ε-Hf3N2, under biaxial strain of -2% in the (0001) plane
functional: rev-vdW-DF2
density of states within about 0.2 eV of the Fermi level: 0.333 states/eV per atom
energy relative to the unstrained cell: 16.31 meV/atom
mean in-plane stress, positive in tension: -9.655 GPa

Heusler Co2MnTi (Fm-3m, No. 225)
functional: LDA (VWN)
density of states within about 0.2 eV of the Fermi level: 0.530 states/eV per atom
mean Fermi velocity: 2.651 10⁵ m/s
spin polarisation near the Fermi level: 46.29 %
largest spin moment on one atom: 2.960 μB

Co2Rh (I4/mcm), on the lattice of Co2Cu
functional: GGA-PBEsol
density of states within about 0.2 eV of the Fermi level: 1.174 states/eV per atom
spin polarisation near the Fermi level: -20.54 %
largest spin moment on one atom: 1.595 μB

LiAuAgAl (F-43m, No. 216)
functional: WC
density of states within about 0.2 eV of the Fermi level: 0.264 states/eV per atom
mean Fermi velocity: 12.14 10⁵ m/s